Simulation summary

ωB97X-D3(BJ) predicts that gas-phase silyl group transfer between SiHCl<sub>3</sub> and SiH<sub>4</sub> producing SiH<sub>3</sub>SiHCl<sub>2</sub> and HCl has a Si-Si distance (new bond in the first product) of 2.32 Å, a Si-Si Mayer bond order (new bond in the first product) of 0.93, a Hirshfeld charge on the Si at the reaction site in the first product of 0.26 e, a H-Cl distance (new bond in the second product) of 1.28 Å and a H-Cl Mayer bond order (new bond in the second product) of 0.99.
B3LYP-D4/C-PCM predicts that the second transition state in the aqueous cleavage of the Si-Si bond of Si(SiH3)2(OH)-SiH3 (a cluster model of silicon) by water (6 further explicit waters, in pure water, associative path; at this point: Si-Si breaks and H transfer) has a Si-Si distance (bond to the leaving group) of 2.903 Å and a magnitude of the imaginary frequency of 545 cm-1.
B3LYP-D4/C-PCM predicts that the first intermediate in the aqueous cleavage of the Si-Si bond of Si(OH)3-SiH3 (a cluster model of silicon) by OH⁻ (1 further explicit water, etchant at 1 mol/L, associative path; at this point: adduct) has a Si-Si distance (bond to the leaving group) of 2.367 Å.